First-principles data

compound	case	theory	remark	result
SnSe$_2$/In$_2$Te$_3$ heterobilayer with polar α-In$_2$Se$_3$-type In$_2$Te$_3$	2×2 on √3×√3 cells, rotated by 30°, the polar layer strained to fit, the polar layer's dipole away from SnSe2, which lies on its sixfold side	HSE06 on r²SCAN+rVV10 geometries	not checked against measurements	valence band offset (SnSe$_2$ VBM minus polar-layer VBM) -0.424 eV; vacuum-aligned VBM of SnSe$_2$ (vacuum taken below the polar layer) -5.541 eV; conduction band discontinuity, E$_c$(SnSe$_2$) − E$_c$(polar layer) -0.154 eV; conduction band minimum of SnSe$_2$ relative to the vacuum level below the polar layer -4.080 eV
monolayer HfSe2 on a polar monolayer of α-In2Se3-type Al2Se3	1×1 on 1×1 cells, the polar layer strained to fit, the polar layer's dipole away from HfSe2, which lies on its sixfold side	r²SCAN+rVV10	not checked against measurements	valence band offset (HfSe$_2$ VBM minus polar-layer VBM) 0.995 eV; vacuum-aligned VBM of HfSe$_2$ (vacuum taken below the polar layer) -3.930 eV; conduction band discontinuity, E$_c$(HfSe$_2$) − E$_c$(polar layer) -0.171 eV; conduction band minimum of HfSe$_2$ relative to the vacuum level below the polar layer -3.029 eV
SnS$_2$/Al$_2$Se$_3$ heterobilayer with polar α-In$_2$Se$_3$-type Al$_2$Se$_3$	1×1 on 1×1 cells, the polar layer strained to fit, the polar layer's dipole towards SnS2, which lies on its fourfold side	optB86b-vdW	not checked against measurements; rough, as the gap is nearly or fully closed	valence band offset (SnS$_2$ VBM minus polar-layer VBM) -1.510 eV; vacuum-aligned VBM of SnS$_2$ (vacuum taken below the polar layer) -7.863 eV; conduction band discontinuity, E$_c$(SnS$_2$) − E$_c$(polar layer) -1.582 eV; conduction band minimum of SnS$_2$ relative to the vacuum level below the polar layer -6.361 eV